First-principles data

| Compound | Symmetry | System | Method | Remark | Result |
|---|---|---|---|---|---|
| ZrPbS | P4/nmm | - | PBE | doubtful | density of states at the Fermi energy 0.382 states/eV per atom |
| CuBiH₄ | #65 | - | PBE | - | density of states at the Fermi energy 0.192 states/eV per atom |
| ReMoS₂Se₂ | #156 | - | PBE+D3(BJ) | - | density of states at the Fermi energy 0.518 states/eV per atom; isotropic shear modulus μ (Hill approximation) 38.80 GPa; Hill Young's modulus EH 94.49 GPa; stiffness matrix element C11 164.4 GPa; stiffness matrix element C12 23.09 GPa; stiffness matrix element C13 26.01 GPa |
| molybdenum mononitride | #194 | biaxially strained by -1% in the (0001) plane | PBE+rVV10L | - | density of states at the Fermi energy 0.365 states/eV per atom; strain energy per atom 4.806 meV atom⁻¹; average of the two in-plane principal stresses (tension taken as positive) -7.561 GPa |
| ordered TiSe₀.₅Te₁.₅ | #156 | using the Mo₂SeTe₃ cell parameters | rev-vdW-DF2 | - | density of states at the Fermi energy 0.582 states/eV per atom; stiffness matrix element C11 54.32 GPa; stiffness matrix element C12 76.90 GPa; stiffness matrix element C13 18.55 GPa; stiffness matrix element C33 53.84 GPa; stiffness matrix element C44 6.83 GPa |
| AlVRe₂ | #216 | - | rSCAN | - | density of states at the Fermi energy 0.854 states/eV per atom; average Fermi velocity 4.030 10⁵ m/s |
| Mg7La | P4/mmm | +1% biaxial strain in the (001) plane | LDA | - | density of states at the Fermi energy 0.553 states/eV per atom |
| Mg₂BiSbN₄ | #119 | - | PBE | - | density of states at the Fermi energy 0.180 states/eV per atom |
| ordered TiSi₀.₅Ge₀.₅ | #47 | - | LDA | doubtful | density of states at the Fermi energy 0.514 states/eV per atom |
| Cs₂CuInCl₆ | #225 | - | rev-vdW-DF2 | - | density of states at the Fermi energy 0.141 states/eV per atom |
| NbPt₂Se₃S₃ | - | 2D form | PBE+D3(BJ) | - | density of states at the Fermi energy 0.359 states/eV per atom |
| VMoSe3S | P3m1 | on the lattice of WMoSe3S | PBE+D3(BJ) | - | density of states at the Fermi energy 0.208 states/eV per atom; spin polarization near EF -28.25 %; largest local magnetic moment (spin contribution) 0.771 Bohr magnetons |
| Cs2ZrF4Br2 | P4/mmm | -1% uniaxial strain along [001] | PBE | - | density of states at the Fermi energy 0.434 states/eV per atom; strain energy per atom 0.147 meV atom⁻¹; stress along the uniaxial loading direction (positive for tension) -0.148 GPa |
| SnReS₃Se | #156 | at p = 1 GPa | LDA | - | density of states at the Fermi energy 0.414 states/eV per atom; spin polarization near EF 81.29 %; largest local magnetic moment (spin contribution) 0.829 Bohr magnetons |
| Mn3Pt | P63/mmc | +3% uniaxial strain along [1-100] | revPBE | - | density of states at the Fermi energy 0.487 states/eV per atom |
| TiNbGe2 | Amm2 | +0.75% biaxial strain in the (100) plane | r2SCAN+SOC | - | density of states at the Fermi energy 0.428 states/eV per atom; average Fermi velocity 6.010 10⁵ m/s |
| NaAu2 | Fd-3m | - | r2SCAN | - | density of states at the Fermi energy 0.224 states/eV per atom |
| WNbS₂Te₂ | #156 | using the WVS₂Te₂ cell parameters | PBE+D3(BJ) | - | density of states at the Fermi energy 1.004 states/eV per atom |
| Mn₂Fe₂Ni | #42 | - | PBE | - | density of states at the Fermi energy 1.197 states/eV per atom; spin polarization near EF 16.73 %; largest local magnetic moment (spin contribution) 2.526 Bohr magnetons |
| Cu₅CoSn₂ | #25 | at p = 10 GPa | PBEsol | - | density of states at the Fermi energy 0.494 states/eV per atom |
| VWC2 | P-6m2 | +4.5% shear strain between [1-100] and [0001] | PBEsol | - | density of states at the Fermi energy 0.533 states/eV per atom; average Fermi velocity 4.697 10⁵ m/s; strain energy per atom 9.398 meV atom⁻¹; shear stress 5.922 GPa |
| SnReS2Se2 | P3m1 | -3% uniaxial strain along [11-20], other dimensions held | PBE+D3(BJ) | - | density of states at the Fermi energy 0.534 states/eV per atom; strain energy per atom 6.865 meV atom⁻¹; stress along the uniaxial loading direction (positive for tension) -3.532 GPa |
| PtRu₂GaAl₂ | #65 | at p = 2.5 GPa | PBE | - | density of states at the Fermi energy 0.217 states/eV per atom |
| gallium(III) sulfide | #167 | using the In₂S₃ cell parameters | PBEsol | - | density of states at the Fermi energy 0.021 states/eV per atom |